Computed values

## tetragonal SrTiO3, F-Mg pair (FO–MgTi), charge 0, spin 1/2, on the O site with 4 Sr and 2 Ti at a mean 2.49 Å, about C1 symmetry, nucleus: O with 1 Ti at 2.02 Å, 1 Mg at 2.04 Å and 3 Sr at 2.72 to 2.83 Å, with the most spin
HSE results
remark: this charge is never the stable one; some of the distortion may be the host's own
a_iso(¹⁷O): -38.6 MHz
anisotropic ¹⁷O hyperfine coupling constant b (A∥ = a + 2b): -110 MHz
quadrupolar coupling constant χ of oxygen-17: -13.6 MHz
asymmetry parameter η: 0.11
Voronoi spin population of the atom: 0.740 electrons
atomic s spin population ρ_s (PAW sphere): 0.010 electrons

## periclase (MgO), N-H pair (N_O–H_i), charge +1, spin 1/2, about Cs symmetry, nucleus: O with 6 Mg at 2.05 to 2.12 Å, 3.0 Å from the atom with the most spin, mean of 2 alike
r2SCAN on HSE06 geometries results
remark: in a test radical the isotropic part was over 25% off the all-electron value
a_iso(¹⁷O): -1.05 MHz
anisotropic ¹⁷O hyperfine coupling constant b (A∥ = a + 2b): -2.71 MHz

## β-Ga2O3 (C2/m), Be on Ga's site next to Mg on Ga's site, charge -1, spin 1/2, on the Ga site with 4 O at a mean 1.84 Å and the Ga site with 6 O at a mean 2.00 Å, about C1 symmetry, nucleus: O with 1 Be at 1.66 Å and 2 Ga at 1.93 Å, 2.63 Å from the atom with the most spin
DD-PBE0 on HSE06 geometries results
a_iso(¹⁷O): -5.57 MHz
anisotropic ¹⁷O hyperfine coupling constant b (A∥ = a + 2b): -7.52 MHz
quadrupolar coupling constant χ of oxygen-17: 4.76 MHz
Voronoi spin population of the atom: 0.042 electrons

## wurtzite ZnO (P6_3mc), Cu-Li pair (Cu_Zn–Li_i), charge +1, spin 1/2, about C1 symmetry, nucleus: O with 1 Cu at 1.89 Å and 3 Zn at 1.98 to 2.04 Å, 1.89 Å from the atom with the most spin
HSE results
a_iso(¹⁷O): -23.9 MHz
anisotropic ¹⁷O hyperfine coupling constant b (A∥ = a + 2b): -13.2 MHz
quadrupolar coupling constant χ of oxygen-17: -1.46 MHz
asymmetry parameter η: 0.82
Voronoi spin population of the atom: 0.073 electrons
atomic s spin population ρ_s (PAW sphere): 0.003 electrons